First-principles data

rhombohedral barium bismuth oxide, -3% axial strain along [0001] at fixed cross-section; DFT-PBEsol; strain energy E$_{s}$ 8.538 meV per atom; applied uniaxial stress (σ > 0 for tension) -5.314 GPa
orthorhombic Cu$_{2}$O$_{3}$Sr [No. 59], -2% uniaxial deformation along [001]; PET-OMat-S (machine-learned potential); strain energy E$_{s}$ 1.680 meV per atom; applied uniaxial stress (σ > 0 for tension) -1.957 GPa